Computed values

[r2SCAN+rVV10] Tl2SeBr4Cl2 [I4/mmm, #139]: mean effective mass m* of the heavier charge carrier = 1.57 m_0
[r2SCAN+rVV10] Ba3PbSe4 [Pm-3m, #221]: mean effective mass m* of the heavier charge carrier = 0.40 m_0
[r2SCAN] CaBe2P2 [P-3m1, #164]: mean effective mass m* of the heavier charge carrier = 0.45 m_0
[r2SCAN+rVV10] Ca3Al2As4 [C2/c, #15]: mean effective mass m* of the heavier charge carrier = 0.93 m_0
[r2SCAN+rVV10] ZnSiSbAs [Cc, #9]: mean effective mass m* of the heavier charge carrier = 0.29 m_0
[r2SCAN+rVV10] β-BaCu2S2: mean effective mass m* of the heavier charge carrier = 1.41 m_0
[r2SCAN] TlSeH [I4/m, #87]: mean effective mass m* of the heavier charge carrier = 0.35 m_0
[r2SCAN] BaTeO3 [R3m]: mean effective mass m* of the heavier charge carrier = 1.21 m_0, heavier-to-lighter carrier mean effective mass ratio = 1.89
[r2SCAN+rVV10] Ca3Ga2As4 [C2/c, #15]: mean effective mass m* of the heavier charge carrier = 0.47 m_0
[r2SCAN] NaScAs2O7 [C2]: mean effective mass m* of the heavier charge carrier = 4.31 m_0, heavier-to-lighter carrier mean effective mass ratio = 7.51
[r2SCAN] Tl2MgS2 [P-3m1, #164]: mean effective mass m* of the heavier charge carrier = 0.45 m_0
[r2SCAN+rVV10] Tl2WO4 (thallium tungstate) [P-3m1, #164]: mean effective mass m* of the heavier charge carrier = 2.26 m_0